First-principles data

## amorphous HfO2 with 6.7 F per nm², surface O atom (bonded to H and 3 Hf; 3.3 Å below the adsorbate-free surface's top heavy atom) beside reacted HCl (split into Cl (on Hf) and H (on O)), coverage 0.84 per nm²
r2SCAN ΔSCF on r2SCAN+rVV10 geometries results
remark: its lab check passed, but had no case like this; one small patch, and a learned potential made the glass; the surface is metastable, as it has a lower form; other products may be lower
BE(O 1s) relative to E$_{vac}$ of the surface prior to adsorption (single-line experimental calibration): 538.01 eV
O 1s chemical shift referenced to the substrate's own O 1s line: 2.38 eV
O 1s initial-state shift vs. the substrate line: 1.37 eV
O 1s core-level shift from the substrate line (final-state part only): 1.01 eV